Calculated properties

We ran B3LYP-D4/C-PCM with 12 explicit outer waters on the aqueous [Ni(OH)$_4$(H$_2$O)$_2$]²⁻ ion (octahedral, triplet) and found that its d$_{avg}$(Ni–OH) is 2.082 angstrom, its mean Ni–O(H2O) bond length is 2.227 angstrom, its number of hydrogen bonds accepted from the solute by outer-shell water molecules is 6 and its number of hydrogen bonds accepted from outer-sphere water molecules is 9.